DFT results

According to r2SCAN+D3(BJ)-ATM, monoclinic Re₃MoS₃Se₂Te₃ (space group Cm) (remark: doubtful: it includes the strain energy of another functional's geometry) has an excess enthalpy over a mechanical mixture of Cm Mo₄S₃Se₂Te₃ and Cm Re₄S₃Se₂Te₃ of 8.666 meV per atom.